First-principles data

r2SCAN gives Ag2GeO3 in P212121 a Pugh ratio (K/G) of 5.13, a speed of sound (longitudinal) of 4.16 km s⁻¹, a transverse sound velocity of 1.63 km s⁻¹, an average sound velocity of 1.85 km s⁻¹, a θD of 227 K and a minimal lattice thermal conductivity (k_min) of 0.70 W/mK.
r2SCAN gives Ba3Pb(SO4)4 in Pm a Pugh ratio (K/G) of 2.84, a speed of sound (longitudinal) of 4.21 km s⁻¹, a transverse sound velocity of 2.06 km s⁻¹, an average sound velocity of 2.32 km s⁻¹, a θD of 285 K and a minimal lattice thermal conductivity (k_min) of 0.79 W/mK.
r2SCAN gives the Mg-Cu-In compound MgCu2In2 in P-3m1 (remark: metallic, and in good metals electrons carry most of the heat) a Pugh ratio (K/G) of 1.73, a speed of sound (longitudinal) of 4.51 km s⁻¹, a transverse sound velocity of 2.58 km s⁻¹, an average sound velocity of 2.86 km s⁻¹, a θD of 324 K and a minimal lattice thermal conductivity (k_min) of 0.78 W/mK.
r2SCAN gives Ho3Au3Sb4 in I-43d a Pugh ratio (K/G) of 2.04, a speed of sound (longitudinal) of 3.68 km s⁻¹, a transverse sound velocity of 2.00 km s⁻¹, an average sound velocity of 2.23 km s⁻¹, a θD of 231 K and a minimal lattice thermal conductivity (k_min) of 0.51 W/mK.